Simulation summary

[evGW0 from r2SCAN] triclinic KAlSiTeSe3 (P1, #1): smallest direct gap from eigenvalue self-consistent GW0 = 3.92 eV
[evGW0 from r2SCAN] tetragonal SrBe2N2 (I4/mcm, #140): smallest direct gap from eigenvalue self-consistent GW0 = 3.89 eV
[evGW0 from r2SCAN] tetragonal BeAl2GeN4 (I-42m, #121): smallest direct gap from eigenvalue self-consistent GW0 = 5.36 eV
[evGW0 from r2SCAN] 15R-SiC (R3m): smallest direct gap from eigenvalue self-consistent GW0 = 4.72 eV [measured: SiC (3C, F-43m): smallest direct gap 6.0 eV (298 K)]
[evGW0 from r2SCAN] tetragonal SrCaHf2O6 (P4_2/nmc, #137): smallest direct gap from eigenvalue self-consistent GW0 = 6.88 eV
[evGW0 from r2SCAN] orthorhombic OsInGa2 (Pmn2_1, #31): smallest direct gap from eigenvalue self-consistent GW0 = 1.26 eV
[evGW0 from r2SCAN] rhombohedral (XeF2)(TeF6) (R-3, #148): smallest direct gap from eigenvalue self-consistent GW0 = 8.37 eV
[evGW0 from r2SCAN] tetragonal Sn2GeO6 (P4_2/mnm, #136): smallest direct gap from eigenvalue self-consistent GW0 = 3.75 eV